Calculated properties

Compound & Space group & Case & Method & Cleavage energy E$_{cl}$ [J/m^2] \\
\hline
Hf1 S5 Se3 Sn3 & Pm & 2D slab, 2-layer & r²SCAN+rVV10+SOC & 0.28 \\
kermesite (antimony oxysulfide) & - & 2D slab, 1-layer-thick film & rev-vdW-DF2 & 0.41 \\
As2 F12 Zn1 & P-1 & 2D slab, 2-layer & PET-MAD-S 1.6+D3(BJ) (machine-learned potential) & 0.24 \\
chromium thiochloride & Pmmn & 2D slab, 1-layer-thick film & rVV10 & 0.32 \\